First-principles data

When Y2Sn3Sb (I41/amd) is calculated with DFT (r2SCAN), the electrons per atom (filled shells, Y 4d) is 2.2, the band centre from the Fermi level (filled shells, Y 4d) is -2.15 eV, the electrons per atom (filled shells, Sn 5s) is 1.4, the band centre from the Fermi level (filled shells, Sn 5s) is -7.15 eV, the electrons per atom (filled shells, Sn 5p) is 2.7 and the band centre from the Fermi level (filled shells, Sn 5p) is -2.51 eV. We ran DFT (r2SCAN) on Cu2NpO4 (C2/m) and found that its states at Fermi level with spin-orbit coupling is 0.33 per eV per atom.